1. ferroelectric Pca2_1 Hf₀.₅Zr₀.₅O₂(001) film sandwiched between W(110) electrodes under short-circuit conditions, 8-cation-layer film, cation-ordered, strained bcc W electrodes matching the film, abrupt single domain, cubic fluorite taken as zero polarization, P pointing from bottom interface to top, one H added between cation planes 1 and 2 from the bottom, 1 per 79 Å², charge-neutral cell, counting starts at the interface P points away from: r2SCAN+rVV10 (remark: not checked against measurements) average atoms-in-molecules (AIM) charge per cation in cation layer 1 2.42 e, average atoms-in-molecules (AIM) charge per cation in cation layer 2 2.66 e, average atoms-in-molecules (AIM) charge per cation in cation layer 3 2.67 e, average atoms-in-molecules (AIM) charge per cation in cation layer 4 2.67 e, average atoms-in-molecules (AIM) charge per cation in cation layer 5 2.67 e, average atoms-in-molecules (AIM) charge per cation in cation layer 6 2.67 e
2. short-circuited TiN(111)/HfO₂(001)/TiN(111) capacitor with a polar Pca2_1 film and Ti-terminated electrodes, 8 cation planes thick, rock-salt TiN strained to fit the film, abrupt single-domain model, polarization counted from cubic fluorite, with 1/2 F added for each outermost cation at its top interface, polarized toward the top interface, planes counted from the interface that the polarization points away from: r2SCAN+rVV10 (remark: not checked against measurements) average atoms-in-molecules (AIM) charge per cation in cation layer 1 2.16 e, average atoms-in-molecules (AIM) charge per cation in cation layer 2 2.65 e, average atoms-in-molecules (AIM) charge per cation in cation layer 3 2.66 e, average atoms-in-molecules (AIM) charge per cation in cation layer 4 2.66 e, average atoms-in-molecules (AIM) charge per cation in cation layer 5 2.66 e, average atoms-in-molecules (AIM) charge per cation in cation layer 6 2.65 e